[r2SCAN + spin-orbit coupling] C6H18Cl2O6P2Pd (Cc): r2SCAN band gap with spin-orbit coupling = 3.52 eV